## Au3In4Sn2 (I-4m2), neutral carbon at an interstitial site, 45-atom host supercell, chemical potentials taken from the elemental phases
r2SCAN+SOC results
remark: doubtful: it includes the strain energy of another functional's geometry
ΔE_f: 3.76 eV

## ZrPd14In (P4/mmm), neutral In-on-Pd antisite (site 3 of 5), 32-atom cell, from the pure elements
GGA-PBEsol results
ΔE_f: -1.72 eV